DFT (r2SCAN) run on Na3In3RuO8 in R-3m finished: electron density of states mass = 9.6 m_e, effective density of conduction states at 300 K = 7.4e+20 per cm³, distance to the next conduction band of its spin = 0.04 eV, hole mass = 4.3 m_e, hole density of states mass = 5.9 m_e, effective density of valence states at 300 K = 3.6e+20 per cm³
DFT (r2SCAN) run on YCu6Si2 in P4/mmm finished: mean Bader basin volume (Y) = 14.8 Å³, mean Bader basin volume (Cu) = 12.7 Å³, mean Bader basin volume (Si) = 16.7 Å³